Simulation summary

Au4Pd7Y in P4/mmm by DFT (r2SCAN) => net moment 0.00 μB/atom
Ta5Sb4 in I4/m by r2SCAN+rVV10 => shear modulus 64 GPa, Young's modulus 162 GPa
BiRhTe in P213 by r2SCAN+rVV10 => energy of formation -0.44 eV/atom
ZrSr4O6 (21-31) surface in R-3c by DFT (r2SCAN) => surface energy 1.00 J/m2